First-principles data

r²SCAN run on Ca2Co2Rh2IrB4 (Fmmm) finished: bulk modulus = 184 GPa
r²SCAN run on Y2AgZn2 (C2/m) finished: bulk modulus = 71 GPa
r²SCAN run on LaCrSe3 (Pnma) finished: bulk modulus = 75 GPa
r²SCAN+rVV10 run on BaYAgS3 (C2/m) finished: bulk modulus = 64 GPa
r²SCAN run on Sr2Zn4InAl3 (P-4m2) finished: bulk modulus = 57 GPa
r²SCAN run on Cu4AuZn5 (P4/mmm) finished: bulk modulus = 135 GPa
r²SCAN run on Y2Ir3ZnGe4 (P-4m2) finished: bulk modulus = 149 GPa
r²SCAN run on full-Heusler LuPd2Sn finished: bulk modulus = 128 GPa
r²SCAN run on Ca2Ir2P (C2/c) finished: bulk modulus = 101 GPa
r²SCAN run on Ga(SO4)F (C2/c) finished: bulk modulus = 80 GPa
r²SCAN run on Sc2FeInC (P4/mmm) finished: bulk modulus = 111 GPa
r²SCAN+rVV10 run on Y2ZnSb4 (P-4m2) finished: bulk modulus = 66 GPa